[r2SCAN+rVV10] CoSi2/ZnO/CoSi2 stack in short circuit ((0001)-oriented wurtzite film, Si-terminated (111) electrodes), 8-cation-layer film, CaF2-type CoSi2 strained to the film lattice, abrupt monodomain model (remark: not checked against measurements; an electrode reconstructed; carriers spilled into the film in r2SCAN+rVV10, so barriers and fields reflect a pinned band edge, not the interface): out-of-plane polarization in the film's middle as a share of the bulk's = 103 %
[r2SCAN+rVV10] ferroelectric o-phase (Pca21) HfO2 (001) layer between two grounded Nb-terminated NbN (111) contacts, 8 cation layers, rock-salt NbN strained to match the film, abrupt interfaces, single domain, polarization referenced to cubic fluorite (remark: not checked against measurements): out-of-plane polarization in the film's middle as a share of the bulk's = 111 %
[r2SCAN+rVV10] shorted MFM stack of RhAl(110)/o-Hf0.5Zr0.5O2(001) (Pca21)/RhAl(110), 8 cation planes in the ordered alloy film, lattice mismatch taken up by straining the CsCl-type RhAl, sharp-interface monodomain model, polarization relative to the cubic fluorite parent (remark: not checked against measurements): out-of-plane polarization in the film's middle as a share of the bulk's = 111 %
[r2SCAN+rVV10] short-circuited Ni(110)/Hf0.5Zr0.5O2(001)/Ni(110) capacitor with a polar Pca2_1 film, idealized single-domain stack with sharp interfaces, ordered alloy film of 8 cation planes, its in-plane lattice imposed on cubic close-packed Ni, polarization taken as the change from cubic fluorite (remark: not checked against measurements): out-of-plane polarization in the film's middle as a share of the bulk's = 116 %
[r2SCAN+rVV10] short-circuited Mo(110)/Hf0.5Zr0.5O2(001)/Mo(110) capacitor with a polar Pca2_1 film, 8 cation planes thick, ordered alloy, bcc Mo strained to fit the film, abrupt single-domain model, polarization counted from cubic fluorite, with Ti in place of all the outermost cations at its top interface, polarized toward the top interface (remark: not checked against measurements): out-of-plane polarization in the film's middle as a share of the bulk's = 108 %
[r2SCAN+rVV10] short-circuited W(110)/Hf0.5Zr0.5O2(001)/W(110) capacitor with a polar Pca2_1 film, 8 cation monolayers, no alloy disorder, single-domain state, abrupt contacts to bcc W strained onto the film, P defined relative to centrosymmetric cubic fluorite (remark: not checked against measurements): out-of-plane polarization in the film's middle as a share of the bulk's = 107 %
[r2SCAN+rVV10] short-circuited Ru(0001)/wurtzite ZnO(0001)/Ru(0001) capacitor, 8 cation planes thick, hcp Ru strained to fit the film, abrupt single-domain model (remark: not checked against measurements; carriers spilled into the film in r2SCAN+rVV10, so barriers and fields reflect a pinned band edge, not the interface): out-of-plane polarization in the film's middle as a share of the bulk's = 103 %
[r2SCAN+rVV10] shorted MFM stack of RuAl(110)/o-Hf0.5Zr0.5O2(001) (Pca21)/RuAl(110), 6 cation planes in the ordered alloy film, lattice mismatch taken up by straining the CsCl-type RuAl, sharp-interface monodomain model, polarization relative to the cubic fluorite parent (remark: not checked against measurements; the film is so thin that its interfaces distort its middle): out-of-plane polarization in the film's middle as a share of the bulk's = 100 %